Calculated properties

VNF (Cmmm, no. 65), on the lattice of NbNF by PBEsol => electronic DOS in a window of about ±0.2 eV centered on the Fermi energy 0.553 states/eV per atom, spin polarization near the Fermi level 99.97 %